First-principles data

1. MgHgTe2 (I-42d), (110) surface, 11.4 Å film: N12 ionization potential 5.08 eV
2. Fe5PtPd4 (P4/mmm), (101) surface plane, 10.6 Å slab: HISS (remark: doubtful: the k-mesh, or the interpolation on it, may be too coarse) work function 4.27 eV
3. D019 Ti3In (P63/mmc), vanadium atom occupying a titanium lattice site, 1 of 18 replaced: PBEsol substitution energy 0.49 eV
4. Co5B2Si (Fmmm): PBEsol+DMFT largest lasting moment of a d shell in the paramagnet 0.393 μB, largest instantaneous moment of a d shell 1.460 μB
5. Sr2CdO3 (P-3m1), (10-10) surface plane, 15.4 Å slab: r2SCAN (remark: doubtful: the cells may differ in a second way, such as a distortion that only some of them made, so their differences needn't come from the stated change) computed band gap 1.74 eV
6. NaFeSO4F (P-1), hydrogen atom occupying an oxygen lattice site (H_{O}) (site 4 of 4), 1 of 16 replaced: HISS (remark: doubtful) computed widest gap near the Fermi level 3.257 eV
7. Ta2VFe (Fm-3m), (110) surface plane, 8.7 Å slab: PBEsol computed band gap 0.00 eV
8. Ga4SnSb2Se (I-42m): HSE06 (remark: doubtful) computed widest gap near the Fermi level 0.558 eV, computed gap between filled and empty levels 0.558 eV